Relaxed structures from a DFT study of the etch step SF6(g) → 2 F (each on 2 Ni) + SF4 (on 2 Ni), where the SF4 is held only through its F, with no bond from its S to the surface (SF6 breaking its S-F bond) on bare Ni(100)

They can include metastable forms and reference structures, such as a clean host or a free molecule. Learned potentials proposed many of the starting structures, and made any amorphous part.

A slab (F6Ni64S, net moment 48.8 μB), relaxed in r2SCAN+rVV10 with the first 32 atoms held:
71
Lattice="9.8011 0 0 0 9.8011 0 0 0 25" pbc="T T F"
Ni 1.225 1.225 6
Ni 3.675 1.225 6
Ni 6.126 1.225 6
Ni 8.576 1.225 6
Ni 1.225 3.675 6
Ni 3.675 3.675 6
Ni 6.126 3.675 6
Ni 8.576 3.675 6
Ni 1.225 6.126 6
Ni 3.675 6.126 6
Ni 6.126 6.126 6
Ni 8.576 6.126 6
Ni 1.225 8.576 6
Ni 3.675 8.576 6
Ni 6.126 8.576 6
Ni 8.576 8.576 6
Ni 0 0 7.733
Ni 2.45 0 7.733
Ni 4.901 0 7.733
Ni 7.351 0 7.733
Ni 0 2.45 7.733
Ni 2.45 2.45 7.733
Ni 4.901 2.45 7.733
Ni 7.351 2.45 7.733
Ni 0 4.901 7.733
Ni 2.45 4.901 7.733
Ni 4.901 4.901 7.733
Ni 7.351 4.901 7.733
Ni 0 7.351 7.733
Ni 2.45 7.351 7.733
Ni 4.901 7.351 7.733
Ni 7.351 7.351 7.733
Ni 1.225 1.225 9.497
Ni 3.675 1.225 9.499
Ni 6.126 1.224 9.5
Ni 8.576 1.224 9.497
Ni 1.225 3.675 9.495
Ni 3.676 3.676 9.498
Ni 6.127 3.675 9.498
Ni 8.577 3.675 9.494
Ni 1.225 6.126 9.5
Ni 3.676 6.126 9.503
Ni 6.125 6.126 9.505
Ni 8.576 6.126 9.5
Ni 1.224 8.576 9.497
Ni 3.675 8.577 9.498
Ni 6.126 8.576 9.501
Ni 8.576 8.576 9.497
Ni 0 0.001 11.169
Ni 2.45 0 11.169
Ni 4.9 0.001 11.17
Ni 7.352 0 11.17
Ni 4.9 2.449 11.169
Ni 0 2.451 11.168
Ni 2.45 2.451 11.169
Ni 7.352 2.451 11.169
Ni 0 4.899 11.169
Ni 2.447 4.899 11.168
Ni 4.899 4.895 11.167
Ni 7.355 4.899 11.167
Ni 0 7.352 11.17
Ni 2.448 7.353 11.168
Ni 4.9 7.356 11.169
Ni 7.353 7.351 11.171
F 5.334 5.042 14.038
F 3.189 5.603 14.289
F 4.758 7.185 14.266
S 4.511 5.871 15.106
F 4.267 4.557 15.934
F 5.835 6.139 15.912
F 3.694 6.698 16.163

A slab (F6Ni64S, net moment 48.8 μB), relaxed in r2SCAN+rVV10 with the first 32 atoms held:
71
Lattice="9.8011 0 0 0 9.8011 0 0 0 25" pbc="T T F"
Ni 1.225 1.225 6
Ni 3.675 1.225 6
Ni 6.126 1.225 6
Ni 8.576 1.225 6
Ni 1.225 3.675 6
Ni 3.675 3.675 6
Ni 6.126 3.675 6
Ni 8.576 3.675 6
Ni 1.225 6.126 6
Ni 3.675 6.126 6
Ni 6.126 6.126 6
Ni 8.576 6.126 6
Ni 1.225 8.576 6
Ni 3.675 8.576 6
Ni 6.126 8.576 6
Ni 8.576 8.576 6
Ni 0 0 7.733
Ni 2.45 0 7.733
Ni 4.901 0 7.733
Ni 7.351 0 7.733
Ni 0 2.45 7.733
Ni 2.45 2.45 7.733
Ni 4.901 2.45 7.733
Ni 7.351 2.45 7.733
Ni 0 4.901 7.733
Ni 2.45 4.901 7.733
Ni 4.901 4.901 7.733
Ni 7.351 4.901 7.733
Ni 0 7.351 7.733
Ni 2.45 7.351 7.733
Ni 4.901 7.351 7.733
Ni 7.351 7.351 7.733
Ni 1.225 1.224 9.497
Ni 3.675 1.223 9.496
Ni 6.126 1.224 9.497
Ni 8.577 1.225 9.495
Ni 1.226 3.676 9.498
Ni 3.675 3.676 9.497
Ni 6.126 3.676 9.499
Ni 8.576 3.676 9.496
Ni 1.226 6.128 9.5
Ni 3.676 6.127 9.5
Ni 6.126 6.126 9.501
Ni 8.577 6.127 9.5
Ni 1.226 8.576 9.501
Ni 3.676 8.575 9.501
Ni 6.126 8.575 9.502
Ni 8.577 8.576 9.5
Ni 0 0.002 11.169
Ni 2.451 0.001 11.17
Ni 4.901 0.001 11.169
Ni 7.352 0.001 11.169
Ni 4.899 2.447 11.165
Ni 7.352 2.448 11.168
Ni 0 2.451 11.168
Ni 2.451 2.45 11.169
Ni 0.001 4.901 11.166
Ni 2.45 4.9 11.169
Ni 4.897 4.901 11.167
Ni 7.355 4.901 11.165
Ni 2.453 7.35 11.172
Ni 0 7.351 11.171
Ni 4.902 7.351 11.172
Ni 7.353 7.353 11.168
F 7.236 5.115 14.114
F 5.15 4.322 14.183
F 6.879 2.928 14.359
S 6.412 4.223 15.128
F 5.945 5.52 15.884
F 5.591 3.335 16.132
F 7.672 4.124 16.063
